{"formula": "amorphous HfO2 with 6.7 OH per nm², then modified (OH replaced by Cl: 6.7 per nm²)", "case": "recoil ejection of HfCl from the surface, kick along the outward normal to the group HfCl as a whole, which has 2 Hf-O and 3 Hf-Cl bonds to the surface and whose Hf lies 2.37 Å below the highest atom, 1.19 nm² cell at 0 K, one trajectory after a recoil of 15.26 eV, the departing fragment being the kicked atoms with any ligands that hung on them, less any that have broken away", "xc": "r²SCAN molecular dynamics", "remark": "a learned potential made the glass", "E_kin,n of the outgoing fragment at 158.71 fs [eV]": 2.52, "E_kin,n of the outgoing fragment at 197.01 fs [eV]": 1.48, "E_kin,n of the outgoing fragment at 240.72 fs [eV]": 1.03}
{"formula": "reconstructed amorphous Si3N4 with NH2 and NH, plus 0.9 HF per nm²", "case": "recoil ejection of SiF from the surface, centre-of-mass kick of 17.08 eV on SiF along the outward normal, anchored by 3 Si-N bonds, Si 2.60 Å under the highest atom, 1.16 nm² cell, 0 K, one trajectory, fragment defined as the kicked atoms plus attached ligands, excluding any that came off", "xc": "r²SCAN molecular dynamics", "remark": "a learned potential made the glass", "E_kin,n of the outgoing fragment at 6.48 fs [eV]": 14.60, "E_kin,n of the outgoing fragment at 13.16 fs [eV]": 10.63, "E_kin,n of the outgoing fragment at 21.65 fs [eV]": 6.59, "E_kin,n of the outgoing fragment at 33.05 fs [eV]": 3.14, "E_kin,n of the outgoing fragment at 49.48 fs [eV]": 2.26, "E_kin,n of the outgoing fragment at 67.75 fs [eV]": 1.31}
{"formula": "Si(110) surface capped with one H per outermost atom and then modified by adding HCl at an areal density of 4.8 nm⁻²", "case": "recoil ejection of Cl from the surface, kick along the outward normal to the Cl atom, which has 1 Cl-Si bond to the surface and is outermost, 1.25 nm² cell at 0 K, one trajectory after a recoil of 4.766 eV, the departing fragment being the kicked atoms with any ligands that hung on them, less any that have broken away", "xc": "r²SCAN molecular dynamics", "E_kin,n of the outgoing fragment at 10.27 fs [eV]": 4.09, "E_kin,n of the outgoing fragment at 22.5 fs [eV]": 2.78, "E_kin,n of the outgoing fragment at 37.9 fs [eV]": 1.45, "E_kin,n of the outgoing fragment at 62.1 fs [eV]": 0.20, "E_kin,n of the outgoing fragment at 106.1 fs [eV]": 0.95, "E_kin,n of the outgoing fragment at 178.22 fs [eV]": 0.50}
{"formula": "reconstructed amorphous Al2O3 with OH, plus 1.8 HF per nm²", "case": "recoil ejection of AlF2 from the surface, centre-of-mass kick of 18.77 eV on AlF2 along the outward normal, anchored by 2 Al-O bonds, Al 1.68 Å under the highest atom, 1.11 nm² cell, 0 K, one trajectory, fragment defined as the kicked atoms plus attached ligands, excluding any that came off", "xc": "r²SCAN molecular dynamics", "remark": "may be off, as the trajectory didn't conserve energy well; a learned potential made the glass", "E_kin,n of the outgoing fragment at 62.96 fs [eV]": 4.99, "E_kin,n of the outgoing fragment at 76.46 fs [eV]": 3.33, "E_kin,n of the outgoing fragment at 94.43 fs [eV]": 1.78, "E_kin,n of the outgoing fragment at 141.91 fs [eV]": 0.24, "E_kin,n of the outgoing fragment at 256.81 fs [eV]": 0.18}
{"formula": "reconstructed amorphous SiO2 with OH, plus 1.4 HCl per nm²", "case": "recoil ejection of SiCl(OH) from the surface, centre-of-mass kick of 17.84 eV on SiCl(OH) along the outward normal, anchored by 2 Si-O bonds, Si 2.65 Å under the highest atom, 1.45 nm² cell, 0 K, one trajectory, fragment defined as the kicked atoms plus attached ligands, excluding any that came off", "xc": "r²SCAN molecular dynamics", "remark": "may be off, as the trajectory didn't conserve energy well; a learned potential made the glass", "E_kin,n of the outgoing fragment at 170.2 fs [eV]": 0.55}
{"formula": "AlN(0001) with three F for every four top Al atoms", "case": "recoil ejection of AlF from the surface, collective outward surface-normal recoil of 13.12 eV on AlF with its co-shared ligands, 3 Al-N, 1 Al-F and 1 F-Al substrate bonds, Al 1.69 Å below the highest atom, 1.00 nm² cell, 0 K, one trajectory, ejecta = kicked atoms and ligands that came along, less those that separated", "xc": "r²SCAN molecular dynamics", "E_kin,n of the outgoing fragment at 7.43 fs [eV]": 11.11, "E_kin,n of the outgoing fragment at 15.93 fs [eV]": 7.40, "E_kin,n of the outgoing fragment at 26.05 fs [eV]": 4.33, "E_kin,n of the outgoing fragment at 38.9 fs [eV]": 2.13, "E_kin,n of the outgoing fragment at 60.97 fs [eV]": 0.77, "E_kin,n of the outgoing fragment at 90.71 fs [eV]": 0.82}